Simulation summary

crystal, system, method, remark, D_0 [eV]
the gas-phase dissociation Hf(CH2SiMe3)Cl3 → HfCl3 + CH2SiMe3, -, r2SCAN-D4//ωB97X-D3(BJ), not checked against measurements, 3.36
the gas-phase dissociation AlCpMe2 → AlCpMe + CH3, -, B2GP-PLYP-D3(BJ)//ωB97X-D3(BJ), not checked against measurements, 3.23
gas-phase dissociation CH2OMe → OCH3 + CH2, parent molecule: methoxymethyl radical, r2SCAN-D4//ωB97X-D3(BJ), not checked against measurements, 3.90
FeCl(CO) → FeCl + CO (gas phase), -, ωB97M-V//ωB97X-D3(BJ), not checked against measurements; a ground state's spin is unsure, 1.55
gas-phase dissociation Si(OH)(OtBu)2 → Si(OH)(OtBu) + OtBu, -, B2GP-PLYP-D3(BJ)//ωB97X-D3(BJ), not checked against measurements, 3.01
the gas-phase dissociation WH2Cl → WH2 + Cl, -, PBE0-D3(BJ)//ωB97X-D3(BJ), not checked against measurements, 4.42
gas-phase dissociation W(CO)5(CNMe) → W(CO)5 + CNMe, CNMe: methyl isocyanide, r2SCAN-D4//ωB97X-D3(BJ), not checked against measurements, 2.27
the gas-phase dissociation MgMe(OH) → MgMe + OH, -, CCSD(T)//ωB97X-D3(BJ), not checked against measurements, 4.84
the gas-phase dissociation InH2(NHMe) → InH2 + NHMe, -, CCSD(T)//ωB97X-D3(BJ), not checked against measurements, 3.03
gas-phase dissociation OsMe3 → OsMe2 + CH3, -, ωB97M-V//ωB97X-D3(BJ), not checked against measurements, 2.60
gas-phase dissociation HfCpF2 → HfF2 + Cp, -, r2SCAN-D4//ωB97X-D3(BJ), not checked against measurements; the spin-orbit correction may lower a closed shell slightly too much, 4.43
Co(CO)4 → Co(CO)3 + CO (gas phase), -, B2GP-PLYP-D3(BJ)//ωB97X-D3(BJ), not checked against measurements; spin-contaminated, 1.75
the gas-phase dissociation ZrCl2(OH) → ZrCl2 + OH, -, B2GP-PLYP-D3(BJ)//ωB97X-D3(BJ), not checked against measurements, 5.72
the gas-phase dissociation SnCl2(PMe3) → SnCl2 + PMe3, -, r2SCAN-D4//ωB97X-D3(BJ), not checked against measurements, 1.17
gas-phase dissociation MoCl(OEt) → MoCl + OEt, -, PBE0-D3(BJ)//ωB97X-D3(BJ), not checked against measurements; a structure keeps a stray imaginary mode, 3.41
unimolecular decomposition of InCl2(NC4H8)(g) to InCl(NC4H8)(g) and Cl(g), ligand: pyrrolidino, PBE0-D3(BJ)//ωB97X-D3(BJ), not checked against measurements, 3.51